Simulation summary

PET-OMAD-S (machine-learned potential) gives ordered BaMg0.75Cd0.25 (P4/mmm, no. 123) a minimum optical phonon frequency ω_min at the Γ point (imaginary modes negative) of 36.73 cm^-1.
BEEF-vdW gives MnNi5Ga4 (P4/mmm, no. 123) a magnetic moment per atom of 0.43 Bohr magnetons per atom.
TPSS predicts that BaPdCuGa (R3m, no. 160) (remark: doubtful) has an average electron speed at the Fermi level of 4.783 10⁵ m/s.
r²SCAN predicts that Ag2ZnSnSTe3 (Cm) (-2% biaxial strain in the (001) plane) has a strain-induced change in total energy of 3.740 meV/atom and an average in-plane stress (σ_xx + σ_yy)/2 (tensile > 0) of -1.014 GPa.